Calculated properties

formula  symmetry  case  functional  result  lab value
monoclinic Sn2GeSiO8  Pm  +1.5% (001) biaxial strain, out-of-plane dimension fixed  rigid-ion Morse (force field)  E_strain 7.662 meV atom⁻¹; average in-plane normal stress (+ tensile, − compressive) 7.618 GPa  -
rocksalt SrSe  -  +3% (001) biaxial strain, out-of-plane dimension fixed  DFT-PBEsol  lowest q = 0 optical phonon frequency ν_opt (minus sign if imaginary) 108.7 cm⁻¹; average electronic part of the relative permittivity 5.267; mean long-wavelength refractive index 2.295; Δn (ne − no) 0.011  unstrained SrSe (Fm-3m): refractive index 2.22 (at 589 nm); unstrained SrSe (rock salt (B1), Fm-3m): electronic permittivity 4.33